First-principles data

Task: estimate the transition-state theory on rev-vdW-DF2//r²SCAN+rVV10 result for the reaction [CH3O3S]* + MoCl5 → Cl* + [CH3O3S]MoCl4 at a full inhibitor layer of methanesulfonic acid (bound by MeSO3H + OH* → CH3SO3* + H2O; 3.4 per nm²) on amorphous SiO2 surface with an OH density of 4.1 nm⁻² (surface cell area 1.45 nm², p = 10 Pa) (remark: not checked against measurements; a structure isn't fully relaxed; from a constrained structure, not a true saddle; one patch of a glass that a learned potential made; the slab has a lower form; with estimated vibrations).
Answer: lg(r_net / s⁻¹) per site, competing pathways excluded, T = 250 °C -6.3, lg(r_net / s⁻¹) per site, competing pathways excluded, T = 400 °C -5.1 and lg(r_net / s⁻¹) per site, competing pathways excluded, T = 550 °C -4.2